zinc-blende GaP in F-43m, O on P's site next to Si on Ga's site, charge -1, spin 1/2, about C1 symmetry, nucleus: P with 4 Ga at 2.35 to 2.57 Å, 5.22 Å from the atom with the most spin; r2SCAN on HSE06 geometries (remark: this charge is never the stable one; the isotropic part lacks core polarization); ³¹P isotropic hyperfine interaction a_iso: 303 MHz; axial hyperfine parameter b of phosphorus-31 (with A∥ = a + 2b): 9.79 MHz